Calculated properties

## V_O with added H near the a-Al2O3/a-InGaZnO4 interface, 6.6 Å into the amorphous InGaZnO4 from interface 2
HSE06 results
remark: one site in one model; the passivant doesn't stay bonded at the defect
net spin magnetic moment in charge state +3: 0.00 Bohr magnetons
length of the shortest bond formed by the H atom, with O, charge state +3: 0.991 Å
IAO partial charge on H (charge state +3): 0.39 e

## O-vacancy center near the interface of a nitrided SiO2 gate dielectric on polar-oriented 4H-SiC, 5.4 Å into the amorphous SiO2 from interface 2, the C face, (000-1), of 4H-SiC against nitrided SiO2, at a site bonded to 2 Si
HSE06 results
remark: one site in one model
net spin magnetic moment in charge state 0: 0.00 Bohr magnetons
nearest Si–Si spacing across the vacancy for q = 0: 2.56 Å

## Ga vacancy with added 2 H near the interface of amorphous SiO2 on amorphous InGaZnO4 (model 2), 2.4 Å into the amorphous InGaZnO4 from interface 1
HSE06 results
remark: one site in one model
net spin magnetic moment in charge state 0: 1 Bohr magnetons
Hirshfeld spin population of the most spin-polarized atom, O, charge state 0: 0.50 Bohr magnetons

## O vacancy near the interface of SiO2 on Si(001) under 1.5% biaxial tension, 2.7 Å into the amorphous SiO2 from interface 1, at a site bonded to 2 Si
HSE06 results
remark: one site in one model
net spin magnetic moment in charge state 0: 0.00 Bohr magnetons
nearest Si–Si spacing across the vacancy for q = 0: 2.42 Å

## interstitial H near the interface of amorphous Al2O3 on amorphous InGaZn4O7, 4.5 Å into the amorphous Al2O3 from interface 1, bonded to 1 O at charge +1, bonded to 2 Al at charge -1
HSE06 results
remark: one site in one model
net spin magnetic moment in charge state 0: 1 Bohr magnetons
IAO partial charge on H (charge state 0): 0.07 e
Hirshfeld spin population of the most spin-polarized atom, H, charge state 0: 0.61 Bohr magnetons

## Si substitutional at the Mo site of freestanding single-layer 2H-MoTe2
HSE06 results
remark: the spin is unsure; may be a broken-symmetry spin state; such sites, shapes and spins missed their lab check
net spin magnetic moment (q = 0): 2 Bohr magnetons

## Ba substitutional at the Mo site of freestanding single-layer 2H-MoS2
HSE06 results
remark: the same atoms are lower as another defect; such sites, shapes and spins missed their lab check
net spin magnetic moment (q = +1): 1 Bohr magnetons
separation between the Ba atom and its closest neighbour, S, for q = +1: 2.72 Å
net Bader charge of Ba in the +1 charge state: 1.33 e
separation between the Ba atom and its closest neighbour, S, for q = 0: 2.72 Å
net Bader charge of Ba in the 0 charge state: 1.29 e
separation between the Ba atom and its closest neighbour, S, for q = -1: 2.73 Å

## vanadium on S's site in free-standing monolayer 2H-WS2
HSE06 results
remark: may be a broken-symmetry spin state; such sites, shapes and spins missed their lab check
net spin magnetic moment (q = 0): 1 Bohr magnetons

## oxygen vacancy complexed with 2 H in the vicinity of the interface of amorphous Al2O3 with bixbyite-type In2O3(001), 5.2 Å into the amorphous Al2O3 from interface 1
HSE06 results
remark: one site in one model
net spin magnetic moment in charge state 0: 0.00 Bohr magnetons

## N_Se–V_Se complex with both defects in the same Se plane of free-standing monolayer 2H-MoSe2
HSE06 results
remark: may be a broken-symmetry spin state; such sites, shapes and spins missed their lab check
net spin magnetic moment (q = -2): 1 Bohr magnetons